Calculated properties

BEEF-vdW predicts that TiNi (space group I4/mmm) (remark: doubtful: it includes the strain energy of another functional's geometry) has a heat of formation of -0.34 eV per atom. In the lab, TiNi (CsCl type, Pm-3m) shows a formation enthalpy of -15.9 kcal/mol (298 K).
MS-PBEl predicts that Al4Pt2Ru (space group R-3m) (remark: doubtful: it includes the strain energy of another functional's geometry) has a heat of formation of -1.02 eV per atom.
PET-OMat-S (machine-learned potential) predicts that NiPd2Te2 (space group Ibam) has a heat of formation of -0.32 eV per atom.
DFT-r2SCAN predicts that Ti4TaAl5 (space group P4/mmm) has a heat of formation of -0.42 eV per atom.
DFT-r2SCAN predicts that ErH3O3 (space group P6_3/m) (remark: not the ground state) has a heat of formation of -2.11 eV per atom. When it is measured, the formation enthalpy is -326.8 kcal/mol (298 K).
optB86b-vdW gives AlTa (space group I4_1/amd) (remark: doubtful: it includes the strain energy of another functional's geometry) a heat of formation of -0.17 eV per atom. When AlTa (phase not stated) is measured, the formation enthalpy is -19.2 kcal/mol (298 K).
DFT (LDA) gives CrHfS2Te2 (space group P2/m) (remark: doubtful: it includes the strain energy of another functional's geometry) a heat of formation of -0.74 eV per atom.
vdW-DF-cx predicts that WNiCa2O6 (space group P2_1/c) (remark: doubtful: it includes the strain energy of another functional's geometry) has a heat of formation of -2.55 eV per atom.
MS-B86bl gives TaNb3Pd8 (space group Immm) (remark: doubtful: it includes the strain energy of another functional's geometry) a heat of formation of -0.45 eV per atom.
DFT-PBEsol predicts that Mg2Ge2SbAs2P (space group C2) has a heat of formation of -0.19 eV per atom.
DFT-HSE06 predicts that Mo2HfN3 (space group P6_322) (remark: doubtful: it includes the strain energy of another functional's geometry) has a heat of formation of -0.74 eV per atom.
r2SCAN+SOC predicts that SrAg3Ga2 (space group C2/m) (remark: doubtful: it includes the strain energy of another functional's geometry) has a heat of formation of -0.24 eV per atom.